Simulation summary

Formula, Space group, System, Method, Drude plasma frequency [eV]
GaPt4Mg4, I4/mmm, "wavelength: 633, thickness: 10", "PBE, from the optical spectrum", 6.08
Ni3CoP12, R-3, -, "r2SCAN, from the optical spectrum", 2.72
Li3Hg, Fm-3m, -, "r2SCAN, from the optical spectrum", 6.80
YTeSe, Cmcm, -, "r2SCAN+rVV10, from the optical spectrum", 4.06
ZnCd2Li2, P4/m, -, "r2SCAN, from the optical spectrum", 6.72
L12 AlCu3, -, "wavelength: 800, thickness: 10", "PBEsol, from the optical spectrum", 8.87
ordered PtGa0.5Al1.5, P-4m2, -, "r2SCAN+rVV10, from the optical spectrum", 7.83
Sn2InRh2, P-3m1, -, "r2SCAN, from the optical spectrum", 4.34
GeSbTe2, R-3m, -, "r2SCAN, from the optical spectrum", 8.25
ZnCaSi, P63/mmc, -, "r2SCAN, from the optical spectrum", 1.56
BiIn2Ca, P4/mmm, -, "r2SCAN+rVV10, from the optical spectrum", 6.50
CuPtBa2, P63/mmc, "wavelength: 633, thickness: 10", "PBEsol, from the optical spectrum", 3.06